{"formula": "ordered Sc0.5Al0.5N", "sg": "P-4m2", "case": "2 GPa", "xc": "DFT-PBEsol", "lowest optical phonon frequency at Γ (imaginary shown as negative) [cm⁻¹]": 268.1, "lattice thermal conductivity (κxx + κyy + κzz)/3 at room temperature [W/(m·K)]": 85.27, "κL (⊥ c, 300 K) [W/(m·K)]": 100.0, "c-axis lattice thermal conductivity at room temperature [W/(m·K)]": 55.77, "average κL at room temperature (isotopically pure) [W/(m·K)]": 85.34}
{"formula": "thortveitite-type Sc2Ge2O7", "sg": "C2/m", "case": "+3% biaxial strain in the (100) plane", "xc": "AM05", "computed minimum direct energy gap [eV]": 4.201}